r2SCAN predicts that a B interstitial in Ta (Im-3m) (P_B2H6 = P_H2 = 1 bar, solid solution only, compounds not considered) (remark: this method missed its lab check on heats of solution; beyond the dilute limit, so only a formal value) has a log10 of the boron solubility (atoms per host atom) at 100 °C of 7.4, a log10 of the boron solubility (atoms per host atom) at 400 °C of 6.6 and a log10 of the boron solubility (atoms per host atom) at 800 °C of 6.3.